DFT results

According to rev-vdW-DF2, Sb [Pm-3m] has an avg. Fermi velocity vF of 15.82 10⁵ m/s. At the rev-vdW-DF2 level, SnReSe4 [P-6m2] (on the lattice of SnReS4) shows a theoretical bandgap of 0.00 eV.